Computed values

DFT-LDA gives a magnesium dopant on an indium site (Mg_{In}) in luzonite-type InGa3As4 (1-in-4 replacement) (remark: doubtful: it includes the strain energy of another functional's geometry) a ΔE_sub of -0.03 eV. GGA-PBE predicts that an antimony dopant on a selenium site (Sb_{Se}) in RbAu3Se2 [P-3m1] (1-in-12 replacement) (remark: doubtful) has a ΔE_sub of 1.51 eV. GGA-PBE gives a fluorine dopant on an oxygen site (F_{O}) in cuprite copper(I) oxide (1-in-8 replacement) a ΔE_sub of 1.10 eV. r2SCAN+D3(BJ)-ATM gives a selenium dopant on an arsenic site (Se_{As}) (site 1 of 4) in Ga5PAs4 [Cm] (1-in-20 replacement) (remark: doubtful) a ΔE_sub of 0.55 eV. r²SCAN gives Pt substituting for Fe in bcc Fe [Im-3m] (1 in 32) (remark: doubtful: it includes the strain energy of another functional's geometry) a ΔE_sub of -1.30 eV. GGA-PBE predicts that a mercury dopant on an aluminum site (Hg_{Al}) in TiSi2-type RuAl2 (1-in-16 replacement) has a ΔE_sub of 2.74 eV. DFT-LDA predicts that a cadmium dopant on an antimony site (Cd_{Sb}) (next to 6 Te) in GeSb2STe3 [R3m] (1-in-8 replacement) (remark: doubtful: it includes the strain energy of another functional's geometry) has a ΔE_sub of -0.24 eV. PET-OMAD-S+D3(BJ) (machine-learned potential) predicts that a chlorine dopant on a selenium site (Cl_{Se}) in CdZnSSe [R3m] (1-in-7 replacement) has a ΔE_sub of 0.27 eV. r²SCAN gives an aluminum dopant on a zinc site (Al_{Zn}) in MgZnSe2 [R3m] (1-in-7 replacement) a ΔE_sub of 1.20 eV. PET-MAD-S 1.6 (machine-learned potential) predicts that In substituting for Sn in Cu2ZnSnS4 [I-4] (1 in 4) has a ΔE_sub of -0.66 eV. GGA-PBEsol gives Bi substituting for Sn in SnSe2 [I41/amd] (1 in 8) (remark: doubtful: it includes the strain energy of another functional's geometry) a ΔE_sub of 0.74 eV. optB88-vdW gives a lithium dopant on a copper site (Li_{Cu}) in CuSnO2 [P4mm] (1-in-8 replacement) (remark: doubtful: it includes the strain energy of another functional's geometry) a ΔE_sub of -2.09 eV. PET-OMat-S (machine-learned potential) predicts that a scandium dopant on a gallium site (Sc_{Ga}) in InGaAl2O6 [R3] (1-in-4 replacement) has a ΔE_sub of -3.96 eV. GGA-PBEsol predicts that an indium dopant on a tin site (In_{Sn}) (next to 1 Ge and 3 Si) in Sn2GeSi [R3m] (1-in-14 replacement) (remark: doubtful) has a ΔE_sub of 0.30 eV. DFT-LDA predicts that a ruthenium dopant on an indium site (Ru_{In}) (next to 1 As and 3 P) in In3P2As [P3m1] (1-in-12 replacement) (remark: doubtful: it includes the strain energy of another functional's geometry) has a ΔE_sub of 1.71 eV. GGA-PBE gives a lithium dopant on a copper site (Li_{Cu}) in CuZnAl4 [I422] (1-in-4 replacement) a ΔE_sub of 0.40 eV.